Calculated properties

Mn2Pd5Zn (Cmmm), (0 0 1) facet | r2SCAN | surface energy 1.66 J/m²
YCu4Si2 (Cmmm), (1 3 0) facet | r2SCAN | surface energy 1.48 J/m²
AgCu2AsS4 (Pmn21), (010) surface | r2SCAN | surface energy 0.22 J/m²
Ce5Hf2O12 (C2/m), (11-2) surface | r2SCAN | surface energy 0.87 J/m²
K3SbSe4 (R3c), (10-11) facet | r2SCAN | surface energy 0.25 J/m²
K2TeO3 (P-3), (11-22) facet | r2SCAN | surface energy 0.30 J/m²
Pd3Se2 (R32), (11-23) surface | r2SCAN | surface energy 0.66 J/m²
Zn2Fe3CrO8 (R-3m), (02-21) facet | r2SCAN+U (remark: may be polar) | surface energy 1.50 J/m²